At the r2SCAN level, Th3P2N2 in #166 shows a G-modulus of 61 GPa and an E of 156 GPa.

According to r2SCAN+rVV10, B3AsO6 in #146 has a G-modulus of 32 GPa and an E of 73 GPa.

According to r2SCAN, VHoO4 in #88 has a G-modulus of 67 GPa and an E of 178 GPa.

Measurements on Bi2Se3 (R-3m) find a Young's modulus of 58.6 GPa (film, polycrystalline, (00l)-textured, nanoindentation). According to r2SCAN+rVV10, Bi2Se3 in #14 has a G-modulus of 15 GPa and an E of 40 GPa.